Calculated properties

crystal	symmetry	system	theory	remark	result
LiRaFeF6	P312	(11-20) surface, 5.3 Å film	HISS	-	CBM depth below vacuum 3.23 eV
TaSn3S4Se4	P2/m, #10	arsenic dopant on a sulfur site (next to 2 Sn and 1 Ta), on 1 of 8 sublattice sites	HSE06+D3(BJ)	-	DOS within ~0.4 eV of EF 0.099 states/eV per atom
TiVMo6	P4/mmm, #123	zirconium dopant on a vanadium site, on 1 of 4 sublattice sites	MS1	-	DOS within ~0.4 eV of EF 0.666 states/eV per atom
Sr2Pd	-	(001) surface slab, ~10 Å thick, outermost Sr replaced by La	PBEsol+SOC	-	DOS within ~0.2 eV of EF 0.931 states/eV per atom
AgCd2AlS4	I-42m, #121	(100) slab, 14.3 Å thick	vdW-DF2	-	ionization potential (IP) 6.60 eV
Au3Ga2Al	Pmmn	(001) surface, 10.5 Å film	HSE	doubtful: it includes the strain energy of another functional's geometry	surface energy γ 0.72 J m⁻²
ordered Sn0.5Si3.5C	Cm, #8	neutral silicon vacancy (site 7 of 7), relative to the pure elements, supercell of 30 atoms	optB86b-vdW	doubtful: it includes the strain energy of another functional's geometry	E_f 1.95 eV
RbNa2AcI6	R3, #146	-	PBE0	-	theoretical widest band gap in the vicinity of the Fermi level 5.611 eV; theoretical HOMO-LUMO energy gap ΔEHL 5.611 eV
digallium trisulfide	Cmc2_1, #36	2D sheet, layer count 1	r2SCAN+D3(BJ)	doubtful	effective mass of electrons 0.64 mₑ
CoNiCuSi	F-43m, #216	iridium dopant on a cobalt site, on 1 of 8 sublattice sites	r²SCAN	doubtful	total spin moment per cell 8.885 μB; maximum site-projected spin moment 1.443 μB
Sc3RuGa2Al3	P-62m, #189	(10-10) slab, 5.7 Å thick	r²SCAN	-	DOS within ~0.2 eV of EF 1.078 states/eV per atom
ordered In0.375Al0.625N	Cm, #8	neutral indium vacancy (site 3 of 3), relative to the pure elements, supercell of 48 atoms	optB88-vdW	doubtful: it includes the strain energy of another functional's geometry	E_f 5.34 eV